Task: estimate the rev-vdW-DF2 result for RbCaSb (#129).
Answer: net magnetic moment μ 0.00 Bohr magnetons per atom

Task: estimate the Boltzmann equation in r2SCAN+rVV10 result for Te4O9 (#148).
Answer: off-diagonal fraction κ_OD/κ_L at room temperature (BTE, r2SCAN) 12.00 %, ratio of maximum to minimum directional lattice thermal conductivity at room temperature from the Boltzmann transport equation with the r2SCAN functional 2.87, κ_lat along the lowest-conductivity axis (T = 300 K, BTE, r²SCAN) 1.28 W/m-K, mean relative phonon linewidth at room temperature (BTE, r2SCAN) 1.90 % and average lattice thermal conductivity at room temperature (r2SCAN+rVV10) 2.87 W/m-K

Task: estimate the Boltzmann equation in r2SCAN+U+rVV10, with Cl's mass set to 79.9 result for ScCrCl6 (#163) (temperature: 300, mass of: Cl, mass: 79.9).
Answer: mean relative phonon linewidth at room temperature (BTE, r2SCAN+U, one element's mass changed) 1.70 %, relative coherence contribution to the lattice thermal conductivity at room temperature (BTE, r2SCAN+U, mass of one element modified) 6.00 %, four-phonon scattering fraction for heat-carrying phonons at room temperature (BTE, r2SCAN+U, one element's mass changed) 11.0 % and κ-weighted median phonon MFP at room temperature with mass substitution on one element (Boltzmann transport, r2SCAN with Hubbard U) 21.6 nm

Task: estimate the r2SCAN+rVV10 result for the (01-11) facet of LaGaGeH (#156).
Answer: surface energy σ 0.69 J m⁻²

Q: What does HSE06, on the structure from r2SCAN+rVV10, of the electrons alone, at long wavelengths give for Gd3AlO6 (#36)?
A: The refractive index anisotropy (Δn) is 0.018 and the refraction index is 1.920.

Q: What does r2SCAN+rVV10 give for the (100) facet of Sb2OSeS (#12)?
A: The ionization potential is 5.32 eV.

Task: estimate the HSE06+D3 result for As2S3 (Pnma).
Answer: net magnetic moment μ 0.00 Bohr magnetons per atom

Task: estimate the DD-RSH-CAM with spin-orbit coupling result for γ-tantalum oxide nitride.
Answer: calculated energy by which the lowest direct gap exceeds the band gap with the DD-RSH-CAM functional 0.19 eV

Task: estimate the r2SCAN+rVV10 result for the (211) facet of Ta8Ru (#139).
Answer: work function Φ 4.30 eV

Q: What does r2SCAN+rVV10 give for AgIn3P2Se2 (#115)?
A: The enthalpy of formation is -0.42 eV per atom.

Q: What does DFT (r2SCAN) give for CsCl-type ScCo?
A: The shear modulus μ is 67 GPa and the elastic modulus (E) is 165 GPa.

Q: What does hybrid DFT (HSE06) give for Sn3As2Te2S4 (#166)?
A: The calculated minimum direct energy gap is 0.23 eV and the calculated band gap with SOC is 0.19 eV.

Q: What does r2SCAN+rVV10 give for K2MnBr5 (Cmcm)?
A: The shear modulus μ is 5 GPa and the elastic modulus (E) is 14 GPa.

Task: estimate the DFT (r2SCAN) result for Hg2SiSe4 (I-42m).
Answer: κ_lat along the a axis at room temperature from the phonon Boltzmann equation in r2SCAN 0.63 W/m-K, κ_L along b at room temperature (r2SCAN, phonon BTE) 0.63 W/m-K, c-axis lattice thermal conductivity at room temperature from the Boltzmann transport equation with r2SCAN 0.68 W/m-K, r2SCAN BTE mean free path Λ_50 at 50% thermal conductivity accumulation at room temperature 39.9 nm, mean κ_lat at room temperature with no phonon–isotope scattering (r2SCAN phonon BTE) 0.66 W/m-K and fractional four-phonon contribution to the inverse lifetime of heat-carrying phonons at room temperature from Boltzmann transport theory at the r2SCAN level 31.6 %

Task: estimate the Boltzmann equation in r2SCAN+U, with V's mass set to 180 result for Ca2VO3 (#164) (temperature: 300, mass of: V, mass: 180.0).
Answer: mean relative phonon linewidth at room temperature (BTE, r2SCAN+U, one element's mass changed) 1.10 %, relative coherence contribution to the lattice thermal conductivity at room temperature (BTE, r2SCAN+U, mass of one element modified) 1.00 %, four-phonon scattering fraction for heat-carrying phonons at room temperature (BTE, r2SCAN+U, one element's mass changed) 7.0 % and κ-weighted median phonon MFP at room temperature with mass substitution on one element (Boltzmann transport, r2SCAN with Hubbard U) 52.1 nm

Task: estimate the hybrid DFT (HSE06) result for Ba4In6O13 (Iba2).
Answer: calculated bandgap energy 1.65 eV